Calculated properties

1. two H at a single O vacancy site in amorphous In Ga oxide with In and Ga in the atomic ratio 1:5, mean over sites: r2SCAN (remark: a learned potential made the glass; not checked against measurements; the RPA puts such levels lower in energy) (+2/0) transition level below the conduction band -0.27 eV, CTL (+2/0) depth from the CBM, including any downhill hop at each charge -0.25 eV